Computed values

Q: What does r²SCAN+rVV10 give for the reaction O-H* + APTES → O-Si(OEt)2(C3H8N)* + EtOH (APTES = (3-aminopropyl)triethoxysilane) on methylated amorphous SiO₂ with 2.8 Si-CH₃/nm² and 1.4 OH/nm² (model of SiOCH) (in-plane cell area 1.45 nm²) (remark: one patch of a glass that a learned potential made; the slab may have a lower form)?
A: The length of the new Si-O bond in the product is 1.63 Å.

Q: What does r²SCAN+rVV10 give for the etch step (*Si)3Si(CH3) + H2O(g) + H2O(g) → (*Si)2Si(CH3)(OH) + *SiH + H2O(g) (H2O breaking the Si-Si back bond, with a second H2O as the proton's relay) on (111)-oriented Si with 100% of its top-layer atoms carrying one CH₃ apiece (A_cell = 1.15 nm²)?
A: The length of the new Si-O bond in the product is 1.67 Å and the length of the new Si-H bond in the product is 1.50 Å.